KBiTi2O6 (space group P4mm) | r²SCAN+D3(BJ)-ATM | energy of formation -2.69 eV/atom
Cd2CaGeSi (space group I4mm) | PBEsol (remark: without LO-TO splitting) | top optical phonon 334 cm-1